Calculated properties

When the reaction AlH2(Me-amd)* → AlH(Me-amd)* + H* on Al-terminated θ-CuAl2(001) (Me-amd: N,N'-dimethylacetamidinate) is calculated with rev-vdW-DF2 (remark: this method puts whole depositions too far uphill), the energy change of the surface reaction, each species adsorbed on its own is 0.30 eV.